Relaxed structures from a DFT study of an ordered monolayer of the thiol C11H24OS (R-SH → RS* + ½ H2, R = 11-hydroxyundecyl) on bare Rh(111)

They can include metastable forms, forms that only their symmetry keeps from distorting, and reference structures, such as a clean host or a free molecule. Many lattices were held, and may come from another functional. Learned potentials proposed many of the starting structures, and made any amorphous part.

A slab (11 C, 23 H, 1 O, 12 Rh and 1 S atoms), relaxed in rev-vdW-DF2 with the first 6 atoms held:
48
Lattice="0 4.6394 0 -4.0178 -2.3197 0 0 0 42" pbc="T T F"
Rh -1.339 -0.773 1
Rh -2.679 1.546 1
Rh 0 1.546 1
Rh -2.679 -1.547 3.187
Rh -1.339 0.773 3.187
Rh 0 3.093 3.187
Rh -4.011 2.319 5.341
Rh -2.675 0.003 5.381
Rh -1.333 2.315 5.378
Rh -1.34 3.862 7.507
Rh -2.675 1.54 7.609
Rh -0.001 1.549 7.605
S -3.62 2.549 9.431
H -2.343 -0.344 10.554
H -1.487 2.723 10.591
C -2.463 3.215 10.737
C -3.079 -1.727 12.096
H -0.063 1.062 12.154
H -3.252 1.821 12.182
H -2.057 -0.164 13.207
H -1.233 2.91 13.238
C -2.233 -1.255 13.282
C -2.902 -1.582 14.617
H -3.908 -1.118 14.64
H -3.077 1.964 14.677
C -2.115 -1.131 15.847
H -1.94 -0.038 15.795
H -1.11 3.041 15.838
C -2.825 -1.472 17.158
H -3.833 -1.011 17.155
H -2.996 2.074 17.207
C -2.068 -1.021 18.407
H -1.895 0.073 18.357
H -1.062 3.155 18.417
C -2.798 -1.36 19.706
H -3.806 -0.901 19.69
H -2.968 2.185 19.758
H -1.88 0.191 20.904
C -2.056 -0.902 20.962
H -1.05 3.272 20.983
H -3.805 -0.758 22.238
C -2.805 -1.233 22.252
H -2.979 2.316 22.321
C -2.067 -0.772 23.495
H -1.885 0.32 23.453
H -1.081 3.367 23.569
O -2.881 -1.099 24.637
H -2.42 -0.782 25.434

A slab (11 C, 23 H, 1 O, 12 Rh and 1 S atoms), relaxed in rev-vdW-DF2 with the first 6 atoms held:
48
Lattice="0 4.6394 0 -4.0178 -2.3197 0 0 0 42" pbc="T T F"
Rh -1.339 -0.773 1
Rh -2.679 1.546 1
Rh 0 1.546 1
Rh -2.679 -1.547 3.187
Rh -1.339 0.773 3.187
Rh 0 3.093 3.187
Rh -2.678 0.001 5.34
Rh -4.016 -2.316 5.381
Rh -1.341 2.317 5.381
Rh -1.334 3.863 7.51
Rh -2.674 1.55 7.607
Rh 0 1.54 7.607
S -3.062 0.221 9.425
H -1.167 2.698 10.61
H -0.3 4.265 10.611
C -0.187 3.179 10.761
C -3.574 0.509 12.102
H -3.412 -0.586 12.152
H -2.566 0.965 12.16
H -0.533 -0.269 13.28
H -1.394 2.825 13.259
C -0.382 3.273 13.313
C -3.732 0.563 14.632
H -3.582 -0.535 14.651
H -2.716 1.004 14.67
H -1.51 2.868 15.846
H -0.638 -0.234 15.867
C -0.492 3.306 15.878
H -3.677 -0.523 17.187
C -3.819 0.577 17.178
H -2.798 1.01 17.201
H -0.701 -0.221 18.429
H -1.575 2.883 18.421
C -0.557 3.32 18.438
H -3.724 -0.506 19.74
C -3.869 0.593 19.731
H -2.85 1.029 19.745
H -0.747 -0.206 20.983
H -1.617 2.896 20.982
C -0.601 3.336 20.995
H -3.761 -0.49 22.302
C -3.899 0.607 22.28
H -2.884 1.049 22.301
C -0.625 3.351 23.533
H -0.749 -0.187 23.557
H -1.637 2.9 23.555
O -3.876 0.591 24.669
H -0.327 3.192 25.475

A slab (11 C, 23 H, 1 O, 12 Rh and 1 S atoms), relaxed in rev-vdW-DF2 with the first 6 atoms held:
48
Lattice="0 4.6394 0 -4.0178 -2.3197 0 0 0 42" pbc="T T F"
Rh -1.339 -0.773 1
Rh -2.679 1.546 1
Rh 0 1.546 1
Rh -2.679 -1.547 3.187
Rh -1.339 0.773 3.187
Rh 0 3.093 3.187
Rh -2.672 -0.012 5.371
Rh -4.013 2.308 5.352
Rh -1.338 2.306 5.371
Rh -4.015 -0.781 7.509
Rh -1.336 -0.762 7.601
Rh -2.677 1.557 7.603
S -4.016 1.202 9.428
H -3.105 -1.475 10.555
H -0.878 0.847 10.577
C -3.999 -2.094 10.732
C -3.983 1.861 12.093
H -3.098 1.198 12.156
H -0.847 3.516 12.176
H -3.086 -1.144 13.209
H -0.837 1.175 13.23
C -3.969 -1.809 13.278
H -3.068 1.419 14.645
C -3.953 2.086 14.614
H -0.816 3.736 14.666
C -3.939 -1.645 15.844
H -3.063 -0.967 15.794
H -0.813 1.333 15.83
H -3.009 1.557 17.164
C -3.902 2.213 17.157
H -0.757 3.85 17.202
C -3.887 -1.54 18.402
H -3.023 -0.847 18.351
H -0.771 1.424 18.406
H -2.914 1.671 19.704
C -3.823 2.306 19.707
H -0.661 3.924 19.754
H -2.969 -0.744 20.904
C -3.818 -1.453 20.958
H -0.715 1.492 20.969
H -2.815 1.76 22.25
C -3.732 2.379 22.254
H -0.565 3.996 22.321
C -3.719 -1.384 23.494
H -2.873 -0.67 23.453
H -0.636 1.527 23.56
O -3.592 2.393 24.64
H -3.569 -1.685 25.436

A slab (22 C, 46 H, 2 O, 28 Rh and 2 S atoms), relaxed in rev-vdW-DF2 with the first 14 atoms held:
100
Lattice="-6.6964 -6.9591 0 4.0178 -2.3197 0 0 0 42" pbc="T T F"
Rh -2.678 -7.732 1
Rh -4.018 -5.413 1
Rh -1.339 -5.413 1
Rh -2.679 -3.093 1
Rh 0 -3.093 1
Rh 2.679 -3.093 1
Rh 1.339 -0.773 1
Rh -5.357 -6.186 3.187
Rh -2.678 -6.186 3.187
Rh 0 -6.186 3.187
Rh -1.339 -3.866 3.187
Rh 1.339 -3.866 3.187
Rh 0 -1.546 3.187
Rh 2.679 -1.546 3.187
Rh -4.018 -6.958 5.349
Rh 0.001 -4.646 5.332
Rh -1.345 -6.963 5.382
Rh -2.678 -4.641 5.376
Rh -1.338 -2.323 5.378
Rh 1.334 -2.319 5.381
Rh 0.003 -0.004 5.369
Rh -4.034 -5.408 7.511
Rh 2.71 -3.096 7.493
Rh -5.349 -7.718 7.635
Rh -2.681 -7.726 7.63
Rh -1.38 -5.437 7.583
Rh -2.672 -3.094 7.593
Rh -0.001 -3.038 7.602
S -0.038 -4.645 9.19
S -3.995 -7.546 9.5
H 2.725 -3.022 9.809
C 2.602 -2.15 10.491
H -3.061 -4.515 10.807
H 1.569 -2.174 10.878
C 0.04 -4.889 11.015
H -0.765 -6.892 11.19
H -6.069 -6.834 11.187
H 0.916 -4.304 11.338
H -0.871 -4.42 11.422
C -3.847 -4.031 11.418
C 3.626 -2.214 11.617
H -0.536 -2.045 11.772
H -3.161 -8.281 12.266
C -0.605 -1.166 12.445
H -2.543 -6.057 12.818
H 2.378 -3.489 12.839
C -3.5 -4.119 12.91
H -2.573 -3.542 13.095
H 1.402 -1.36 13.247
H -4.242 -6.116 13.302
C -3.306 -5.54 13.433
H -0.271 -5.937 13.504
C 0.359 -1.346 13.618
H 0.152 -3.499 13.735
H 0.288 -0.472 14.293
C 0.079 -2.625 14.411
H -1.902 -7.484 14.85
H -0.969 -2.609 14.769
C -2.883 -5.56 14.904
H -1.954 -4.968 15.023
H 2.063 -2.838 15.248
H -3.594 -7.552 15.353
C -2.662 -6.963 15.464
H -3.649 -5.04 15.512
C 1.014 -2.828 15.602
H 0.807 -4.983 15.719
H 0.936 -1.957 16.282
C 0.737 -4.108 16.393
H -5.261 -6.585 16.839
H -0.306 -4.094 16.765
C -2.226 -6.986 16.931
H -1.29 -6.405 17.05
H -1.282 -1.995 17.172
H -2.951 -8.986 17.275
C -2.023 -8.407 17.449
H -2.986 -6.471 17.55
C 1.701 -4.279 17.565
H -2.507 -4.109 17.828
H 1.659 -3.38 18.207
C -2.554 -3.19 18.442
H -4.639 -8.105 18.768
C -5.666 -6.205 18.929
H 0.447 -5.472 18.875
H 0.307 -1.269 19.01
H -4.736 -5.637 19.132
H -0.507 -3.329 19.109
C 1.206 -0.713 19.326
H -2.439 -8.062 19.55
C -1.512 -3.243 19.559
H -1.702 -5.36 20.033
H -1.534 -2.29 20.119
C -1.671 -4.378 20.548
C 1.431 -0.958 20.814
H -2.604 -4.258 21.128
O 1.723 -2.337 21.093
H -4.388 -7.341 21.164
H 0.887 -2.837 21.218
O -0.519 -4.32 21.425
H 0.552 -0.616 21.392
H -0.689 -4.848 22.226

A slab (22 C, 46 H, 2 O, 28 Rh and 2 S atoms), relaxed in rev-vdW-DF2 with the first 14 atoms held:
100
Lattice="-6.6964 -6.9591 0 4.0178 -2.3197 0 0 0 42" pbc="T T F"
Rh -2.678 -7.732 1
Rh -4.018 -5.413 1
Rh -1.339 -5.413 1
Rh -2.679 -3.093 1
Rh 0 -3.093 1
Rh 2.679 -3.093 1
Rh 1.339 -0.773 1
Rh -5.357 -6.186 3.187
Rh -2.678 -6.186 3.187
Rh 0 -6.186 3.187
Rh -1.339 -3.866 3.187
Rh 1.339 -3.866 3.187
Rh 0 -1.546 3.187
Rh 2.679 -1.546 3.187
Rh -2.673 -4.629 5.344
Rh -4.022 -6.958 5.352
Rh -1.339 -6.954 5.354
Rh 0.006 -4.639 5.379
Rh -1.336 -2.313 5.388
Rh 1.341 -2.324 5.353
Rh 0.008 -0.007 5.369
Rh -2.644 -7.734 7.49
Rh -4.054 -5.414 7.516
Rh -0.003 -3.093 7.506
Rh -1.364 -5.427 7.596
Rh -2.677 -3.088 7.625
Rh 2.678 -3.088 7.641
Rh 1.34 -0.778 7.616
S -2.316 -4.448 9.442
S 1.999 -1.91 9.512
H -2.494 -7.775 9.701
H -0.155 -3.478 10.032
C -3.392 -7.865 10.359
H -3.823 -6.854 10.454
C -0.93 -4.02 10.602
H -0.509 -4.997 10.898
H -1.77 -2.231 11.475
H 0.188 -0.118 11.606
C -2.978 -8.409 11.72
H -1.093 -7.335 11.842
C -1.403 -3.221 11.806
H -3.878 -8.566 12.346
H -2.259 -3.735 12.289
H 0.575 -2.525 12.325
C -2.041 -7.41 12.413
H -2.505 -6.404 12.363
C -0.263 -3.057 12.817
H 0.129 -4.056 13.087
H -1.056 -1.314 13.831
C -1.75 -7.735 13.878
H -5.226 -6.379 13.955
H -3.97 -4.223 14.124
C -0.664 -2.315 14.091
H -2.712 -7.881 14.41
H -1.462 -5.662 14.407
C -0.957 -6.633 14.584
H -1.502 -2.852 14.581
H 1.33 -1.639 14.586
C 0.493 -2.171 15.081
H 0.884 -3.174 15.337
C -0.82 -6.848 16.092
H -0.29 -0.432 16.103
H -4.299 -5.477 16.287
H -3.088 -3.294 16.441
C 0.114 -1.43 16.361
H -1.831 -6.977 16.528
H -0.611 -4.745 16.545
H -4.583 -7.71 16.826
C -0.112 -5.699 16.811
H -0.716 -1.968 16.864
C 1.277 -1.267 17.339
H 1.667 -2.263 17.622
H -6.195 -6.455 18.305
C -0.109 -5.851 18.331
C -5.794 -7.444 18.597
H -3.615 -4.474 18.61
H -1.156 -5.958 18.681
H 0.064 -3.736 18.737
H 1.608 -4.603 18.775
H -3.793 -6.755 19.028
C 0.542 -4.68 19.068
H 0.073 -1.004 19.12
C -4.629 -7.247 19.567
H -4.241 -8.232 19.889
H -1.421 -7.772 20.461
C 0.426 -4.791 20.589
C -5.003 -6.415 20.794
H -0.64 -4.893 20.869
H -3.075 -3.384 20.941
H 0.527 -2.658 20.931
H -3 -5.657 21.1
H 2.083 -3.499 21.158
C 0.989 -3.58 21.327
H -5.784 -6.929 21.385
C -3.811 -6.129 21.701
H -3.407 -7.067 22.116
H -0.554 -6.826 22.535
O 0.683 -3.585 22.722
O -4.134 -5.325 22.836
H 1.23 -4.258 23.17

A slab (22 C, 46 H, 2 O, 28 Rh and 2 S atoms), relaxed in rev-vdW-DF2 with the first 14 atoms held:
100
Lattice="-6.6964 -6.9591 0 4.0178 -2.3197 0 0 0 42" pbc="T T F"
Rh -2.678 -7.732 1
Rh -4.018 -5.413 1
Rh -1.339 -5.413 1
Rh -2.679 -3.093 1
Rh 0 -3.093 1
Rh 2.679 -3.093 1
Rh 1.339 -0.773 1
Rh -5.357 -6.186 3.187
Rh -2.678 -6.186 3.187
Rh 0 -6.186 3.187
Rh -1.339 -3.866 3.187
Rh 1.339 -3.866 3.187
Rh 0 -1.546 3.187
Rh 2.679 -1.546 3.187
Rh -6.692 -6.959 5.35
Rh 1.338 -2.327 5.343
Rh -4.018 -6.965 5.374
Rh -1.335 -6.963 5.373
Rh -2.684 -4.648 5.354
Rh -0.01 -4.645 5.393
Rh -1.342 -2.331 5.358
Rh -2.668 -7.754 7.511
Rh -2.691 -3.073 7.509
Rh 2.688 -3.092 7.498
Rh -5.359 -7.717 7.606
Rh -4.021 -5.409 7.614
Rh -1.34 -5.398 7.624
Rh 0 -3.099 7.63
S 0.962 -2.055 9.439
S -2.695 -5.662 9.475
H -2.678 -3.234 9.787
H -1.213 -1.385 10.313
C -2.561 -4.107 10.469
H -2.602 -8.573 10.603
C -0.199 -1.434 10.739
H -1.523 -4.095 10.844
H -0.579 -6.355 11.19
C -6.491 -7.059 11.351
H -0.179 -2.23 11.505
H -5.418 -7.067 11.624
C -3.571 -4.03 11.603
H 0.63 -4.203 11.762
H -3.487 -4.924 12.249
H 2.296 -2.139 12.291
C 0.697 -5.085 12.429
C 3.362 -2.154 12.591
H -3.118 -6.961 12.662
H -2.278 -2.774 12.8
C -3.006 -7.825 13.344
H -1.296 -4.88 13.263
H -0.555 -0.688 13.291
C -0.247 -4.909 13.615
H -1.942 -7.834 13.654
H -0.012 -2.762 13.768
H -4.96 -7.617 14.252
H -0.179 -5.795 14.276
C 0.063 -3.651 14.425
C -3.9 -7.646 14.574
H -3.686 -5.501 14.774
H 1.117 -3.681 14.763
H -3.811 -8.542 15.219
H -1.91 -3.45 15.289
C -3.59 -6.404 15.408
C -0.855 -3.471 15.629
H -2.531 -6.43 15.732
H -0.646 -1.322 15.803
H -5.554 -6.243 16.311
H -0.775 -4.36 16.285
C -0.564 -2.217 16.451
C -4.495 -6.262 16.634
H -0.279 -6.439 16.827
H 0.484 -2.237 16.806
H -4.394 -7.164 17.27
H 1.461 -4.387 17.257
C -4.19 -5.018 17.466
C -1.515 -2.084 17.635
H -3.128 -5.034 17.779
H 2.671 -2.261 17.915
H -1.445 -2.995 18.261
H -2.125 -7.182 18.395
C 2.727 -3.184 18.526
C -1.061 -7.18 18.703
H -0.886 -5.025 18.811
H -0.277 -0.891 18.964
H 0.673 -3.119 19.174
H -4.955 -5.741 19.363
C -0.744 -5.897 19.475
C 1.678 -3.14 19.635
H 0.319 -5.89 19.774
H -4.846 -7.974 20.032
H 1.74 -4.078 20.219
H -2.681 -5.747 20.435
C 1.785 -1.968 20.593
C -1.608 -5.707 20.708
H 2.701 -2.063 21.208
O -1.294 -4.419 21.288
H -1.418 -6.514 21.442
H 0.176 -2.744 21.435
O 0.625 -1.874 21.44
H -1.837 -4.3 22.09

A slab (11 C, 23 H, 1 O, 16 Rh and 1 S atoms), relaxed in rev-vdW-DF2 with the first 8 atoms held:
52
Lattice="2.6785 4.6394 0 -5.3571 0 0 0 0 42" pbc="T T F"
Rh -2.679 1.546 1
Rh 0 1.546 1
Rh -1.339 3.866 1
Rh 1.339 3.866 1
Rh -4.018 0.773 3.187
Rh -1.339 0.773 3.187
Rh -2.679 3.093 3.187
Rh 0 3.093 3.187
Rh 0.001 0.004 5.394
Rh -4.014 2.32 5.358
Rh -1.341 2.321 5.36
Rh 0.001 4.636 5.363
Rh 0 1.532 7.503
Rh -2.678 1.571 7.528
Rh -1.347 3.868 7.638
Rh 1.352 3.866 7.631
S 0.012 4.063 9.47
H -0.252 1.674 9.976
H -3.223 2.167 10.473
C 0.024 2.57 10.569
C 1.376 2.396 11.247
H -0.781 2.758 11.303
H 1.684 3.348 11.722
H -4.368 0.346 11.819
H -1.929 0.752 12.202
C -4.022 1.284 12.298
C -2.67 1.044 12.971
H 0.58 1.533 13.068
H -2.304 1.995 13.407
H -0.417 3.665 13.636
H 2.045 4.06 13.992
C -0.046 4.618 14.066
C 1.299 4.371 14.749
H -3.472 0.275 14.828
H -1.003 0.686 15.168
H 0.852 2.369 15.439
H -2.034 2.762 15.766
C 1.237 3.32 15.859
C -2.772 3.066 16.534
H 0.495 3.634 16.618
H -2.391 4.011 16.967
H -3.22 1.056 17.206
H -0.734 1.44 17.473
C -2.824 2 17.629
C -1.453 1.743 18.256
H -3.545 2.299 18.412
H -1.063 2.68 18.696
H 0.776 4.368 18.904
C -1.484 0.665 19.322
O -0.132 0.447 19.779
H -2.135 0.974 20.164
H -2.821 4.374 20.443

A slab (11 C, 23 H, 1 O, 16 Rh and 1 S atoms), relaxed in rev-vdW-DF2 with the first 8 atoms held:
52
Lattice="-2.6785 -4.6394 0 4.0178 -2.3197 0 0 0 42" pbc="T T F"
Rh 1.339 -5.413 1
Rh 0 -3.093 1
Rh 2.679 -3.093 1
Rh 1.339 -0.773 1
Rh -1.339 -3.866 3.187
Rh 1.339 -3.866 3.187
Rh 0 -1.547 3.187
Rh 2.679 -1.547 3.187
Rh -0.001 -4.637 5.359
Rh 2.678 -4.636 5.363
Rh 1.349 -2.313 5.355
Rh 0.004 -0.004 5.373
Rh 1.371 -5.407 7.501
Rh -0.026 -3.095 7.522
Rh -1.328 -5.404 7.606
Rh 2.67 -3.106 7.607
S 1.861 -2.011 9.454
H 1.412 -5.679 9.824
C 0.551 -5.938 10.481
H -0.164 -3.911 10.58
H 3.555 -2.131 11.132
C 0.093 -4.728 11.281
H 2.115 -4.075 11.678
H -0.828 -4.972 11.844
C 1.185 -4.265 12.248
H 0.604 -2.187 12.333
H 1.422 -5.087 12.954
C 0.806 -3.014 13.041
H 2.841 -2.429 13.494
H -0.143 -3.19 13.583
C 1.889 -2.597 14.036
H -1.311 -5.137 14.164
H 2.086 -3.439 14.729
C 1.543 -1.35 14.85
H 0.909 -5.468 15.327
H 0.584 -1.51 15.379
C -0.051 -5.616 15.86
H -0.544 -3.514 15.991
H 2.797 -1.831 16.544
C -0.374 -4.367 16.679
H 1.686 -3.887 17.133
H -1.323 -4.513 17.227
C 0.727 -4 17.674
H 0.271 -1.882 17.748
H 0.874 -4.84 18.38
C 0.424 -2.72 18.453
H 2.503 -2.27 18.877
H -0.52 -2.837 19.016
C 1.537 -2.345 19.413
O 1.201 -1.079 20.02
H 1.656 -3.125 20.191
H -0.762 -5.478 20.636

A slab (11 C, 23 H, 1 O, 16 Rh and 1 S atoms), relaxed in rev-vdW-DF2 with the first 8 atoms held:
52
Lattice="2.6785 4.6394 0 -5.3571 0 0 0 0 42" pbc="T T F"
Rh -2.679 1.546 1
Rh 0 1.546 1
Rh -1.339 3.866 1
Rh 1.339 3.866 1
Rh -4.018 0.773 3.187
Rh -1.339 0.773 3.187
Rh -2.679 3.093 3.187
Rh 0 3.093 3.187
Rh -5.35 0.004 5.369
Rh -1.339 2.32 5.396
Rh 1.342 2.323 5.354
Rh 0.006 4.639 5.354
Rh -2.665 1.554 7.51
Rh 1.316 3.852 7.516
Rh -0.016 1.547 7.634
Rh -1.346 3.855 7.638
S -4.519 0.49 9.481
H 1.535 3.722 9.88
H -1.869 1.363 10.523
C 2.19 4.356 10.517
H -2.626 3.685 11.21
C -1.298 0.769 11.261
H -0.617 1.472 11.779
H -0.202 4.019 11.755
H -3.75 1.673 12.243
C -2.246 0.124 12.276
C -3.136 1.138 12.993
H 1.023 4.197 13.022
H -2.501 1.907 13.477
H -2.001 4.37 13.567
C -4.045 0.503 14.046
H -0.207 2.047 14.032
C 0.42 1.511 14.771
H -0.747 4.603 14.788
H 1.055 2.285 15.245
H -1.113 0.102 15.355
C -0.479 0.875 15.832
H -1.988 2.422 15.811
H 0.148 0.338 16.57
C -1.37 1.883 16.556
H -0.74 2.652 17.044
H -2.917 0.478 17.125
H 1.561 2.808 17.542
C -2.286 1.251 17.605
C -3.179 2.283 18.295
H -1.682 0.715 18.361
H -2.552 3.052 18.783
H -4.717 0.87 18.861
C -4.103 1.666 19.327
O 0.405 2.712 19.848
H -3.515 1.199 20.14
H -0.201 2.319 20.501
